DFT results

Compound; Symmetry; Functional; Remark; Heat of formation [eV per atom]
LaTi2NiPd; I4mm, tetragonal; MS-B86bl; -; -0.36
Na2AlGaSe4; I-42m, tetragonal; SevenNet-l3i5+D3(BJ) (machine-learned potential); -; -0.97
TiMoInC; P-6m2, hexagonal; BLYP; -; -0.39
BaPdGeSi2; I4mm, tetragonal; PBEsol; -; -0.60
Be2Hg2Se3Te; R3m, rhombohedral; PBEsol; -; -0.31
InGaSb2; Cm; HSE06; -; -0.21
Al2GaB2P5; Cm; r²SCAN+rVV10; -; -0.40
TiPdSi2; Pmn21, orthorhombic; r²SCAN-L; doubtful: it includes the strain energy of another functional's geometry; -0.40